{"compound": "tetragonal TiRhCu2", "space_group": "I4/mmm, #139", "method": "rVV10", "near-Fermi-level density of states (DOS, window half-width ≈ 0.2 eV) [states/eV per atom]": 0.418, "mean carrier speed at the Fermi energy [10⁵ m/s]": 3.847}
{"compound": "MgZrAl", "system": "(10-10) film, about 14 Å thick (on the ordered crystal's own axes), with Ga for the outermost Al", "method": "DFT (PBEsol)", "work function φ [eV]": 3.83}
{"compound": "tetragonal BaMg2PtAu", "space_group": "I4mm, #107", "system": "Pt_Au (q = 0) defect, 25-atom supercell, elemental reference states", "method": "DFT (LDA)", "remark": "doubtful: it includes the strain energy of another functional's geometry", "defect formation enthalpy ΔH_f [eV]": -0.20}
{"compound": "orthorhombic HfMnIr2", "space_group": "Pmmm, #47", "system": "V_Hf (q = 0) defect, 32-site supercell", "method": "DFT (r2SCAN)", "mean radial displacement of the defect's first coordination shell (positive outward) [angstrom]": -0.072, "maximum atomic displacement in the host lattice [angstrom]": 0.124}
{"compound": "KYIn2I6", "space_group": "R3", "system": "neutral I vacancy (4-fold site), 30-atom cell, from the pure elements", "method": "hybrid DFT (HSE06)", "defect formation enthalpy ΔH_f [eV]": 3.06}
{"compound": "trigonal Y2ScAg3S6", "space_group": "P31m, #157", "method": "SevenNet-0+D3(BJ) (machine-learned potential)", "maximum zone-centre vibrational frequency of the computational cell [cm-1]": 320.7, "enthalpy of mixing ΔH_mix from the P3m1 end members YAgS2 and ScAgS2 [meV atom⁻¹]": 6.098}
{"compound": "monoclinic In4Ga3As4Sb3", "space_group": "Cm, #8", "system": "As_i (q = 0) defect, 42-atom supercell, elemental reference states", "method": "DFT (PBEsol)", "remark": "doubtful: the cell, or its vacuum, may be too small for this result", "defect formation enthalpy ΔH_f [eV]": 1.78}
{"compound": "tetragonal V4W3Mn", "space_group": "P4/mmm, #123", "system": "neutral antisite vanadium on the Mn sublattice, 32-site supercell", "method": "DFT (r2SCAN)", "mean radial displacement of the defect's first coordination shell (positive outward) [angstrom]": 0.024, "maximum atomic displacement in the host lattice [angstrom]": 0.024}
{"compound": "tetragonal BaFeCoP2", "space_group": "I-4m2, #119", "system": "V_Fe (q = 0) defect, 25-atom supercell, elemental reference states", "method": "hybrid DFT (HSE06)", "remark": "doubtful: it includes the strain energy of another functional's geometry", "defect formation enthalpy ΔH_f [eV]": 0.63}
{"compound": "tetragonal Sc2Pt4AlSi3", "space_group": "P-4m2, #115", "system": "Sc_Pt (q = 0) defect (site 3 of 3), 40-atom supercell, elemental reference states", "method": "MS-PBEl", "remark": "doubtful: it includes the strain energy of another functional's geometry", "defect formation enthalpy ΔH_f [eV]": 3.90}
{"compound": "monoclinic Ca2Pd2Au3", "space_group": "C2/m, #12", "method": "DFT (LDA)", "remark": "doubtful: it includes the strain energy of another functional's geometry", "E_f [eV atom⁻¹]": -0.65}
{"compound": "orthorhombic In4GaAl2P7", "space_group": "Imm2, #44", "system": "Ga_Al (q = 0) defect (site 1 of 2), 28-site supercell", "method": "hybrid DFT (HSE06)", "computed largest E_g near the Fermi energy [eV]": 1.911, "computed gap between the highest occupied and lowest unoccupied levels [eV]": 1.911}
{"compound": "rhombohedral NiCu3Al", "space_group": "R3m, #160", "method": "PBEsol+DMFT", "maximum long-time d-shell magnetic moment in the paramagnetic phase [μB]": 0.212, "largest instantaneous d-electron local moment [μB]": 0.999, "mass enhancement m*/m": 1.583}
{"compound": "rhombohedral Bi4Se2S", "space_group": "R-3m, #166", "system": "Se_Bi (q = 0) defect (6-fold site), 28-atom supercell, elemental reference states", "method": "SevenNet-0 (machine-learned potential)", "remark": "doubtful: it includes the strain energy of another functional's geometry", "defect formation enthalpy ΔH_f [eV]": 0.97}
{"compound": "tetragonal Ga4PAs2Sb", "space_group": "P-4m2, #115", "system": "V_Ga (q = 0) defect (next to 2 As and 2 Sb), 32-atom supercell, elemental reference states", "method": "SCAN", "remark": "doubtful: it includes the strain energy of another functional's geometry", "defect formation enthalpy ΔH_f [eV]": 2.18}
{"compound": "tetragonal HfPdCu(110) surface", "space_group": "I4mm, #107", "system": "11.9 Å thin film", "method": "HISS", "work function φ [eV]": 4.42}
{"compound": "tetragonal Co3Pd", "space_group": "P4/mmm, #123", "system": "V_Co (q = 0) defect (next to 8 Co and 4 Pd), 32-site supercell", "method": "HISS", "remark": "doubtful: the cells may be in different spin or electronic states, so their differences needn't come from the stated change", "total magnetic moment per cell [μB]": 48.27, "largest atomic spin magnetic moment [μB]": 2.317}
{"compound": "orthorhombic Ca3PdGe3", "space_group": "Cmcm, #63", "system": "C_i (q = 0) defect, 28-site supercell", "method": "DFT (r2SCAN)", "maximum atomic displacement in the host lattice [angstrom]": 0.391}
{"compound": "monoclinic ZrSnPtS6", "space_group": "Cm, #8", "system": "sheet, 1 monolayer", "method": "HSE03", "m_e* [m0]": 0.85}
{"compound": "monoclinic CdAl4SbAs3Se", "space_group": "Pm, #6", "method": "DFT (r2SCAN)", "E_f [eV atom⁻¹]": -0.56}
{"compound": "cubic Ir6Al2B", "space_group": "Fm-3m, #225", "method": "hybrid DFT (HSE06)", "computed bandgap energy [eV]": 0.00}
{"compound": "ScAuAgGa", "space_group": "F-43m", "system": "(110) surface, 4.6 Å film", "method": "PET-OMAD-S (machine-learned potential)", "surface energy γ [J/m^2]": 1.08}
{"compound": "monoclinic Fe2Ir(110) surface", "space_group": "C2/m, #12", "system": "7.9 Å thin film", "method": "HISS", "near-Fermi-level density of states (DOS, window half-width ≈ 0.2 eV) [states/eV per atom]": 0.158, "spin polarization near the Fermi level [%]": 30.16, "largest atomic spin magnetic moment [μB]": 3.476}
{"compound": "Ti2Mo", "space_group": "I4/mmm", "system": "Zr substituting for Ti, 1 in 18", "method": "hybrid DFT (HSE06)", "near-Fermi-level density of states (DOS, window half-width ≈ 0.4 eV) [states/eV per atom]": 0.879}
{"compound": "YAu2Ga2", "space_group": "I4/mmm", "system": "Zn substituting for Ga, 1 in 10", "method": "hybrid DFT (HSE06)", "remark": "doubtful: it includes the strain energy of another functional's geometry", "energy of substitution [eV]": 0.19}
{"compound": "triclinic RbNbI5Cl", "space_group": "P1, #1", "method": "DFT (PBEsol)", "remark": "doubtful", "m_e* [m0]": 1.08}
{"compound": "orthorhombic Ba2ZnGa3Al4", "space_group": "C222, #21", "system": "Cd_Ga defect (5-fold site), on 1 of 9 sublattice sites", "method": "HSEsol", "near-Fermi-level density of states (DOS, window half-width ≈ 0.4 eV) [states/eV per atom]": 0.272}
{"compound": "Sr2NiO3Cl", "system": "(100) film, approximately 8 Å thick, with Mn on the outermost Ni sites", "method": "optPBE-vdW", "electron affinity χ [eV]": 3.93}
{"compound": "ScZrPtPd", "space_group": "F-43m", "system": "(110) surface, 9.3 Å film", "method": "MS1", "remark": "doubtful: it includes the strain energy of another functional's geometry", "surface energy γ [J/m^2]": 1.33}
{"compound": "Be2Cl3I", "space_group": "Cm", "system": "neutral Be vacancy, 36-atom cell", "method": "HSE06+D3", "remark": "doubtful: the result may have an error that comes from the set-up or the analysis", "mean radial displacement of the defect's first coordination shell (positive outward) [angstrom]": 0.193}
{"compound": "orthorhombic WCoRh", "space_group": "Imm2, #44", "method": "DFT (r2SCAN)", "volume per atom [Å3/atom]": 13.5}
{"compound": "orthorhombic AgRhF4", "space_group": "Cmmm, #65", "system": "Pd_Rh defect, x_Pd = 25%", "method": "r2SCAN+rVV10", "cell length a [angstrom]": 7.322, "cell length b [angstrom]": 7.426, "cell parameter along the c axis [angstrom]": 3.180, "mean dopant-site bond length (CN = 6) [angstrom]": 2.110, "relative change in volume per atom [%]": 0.169}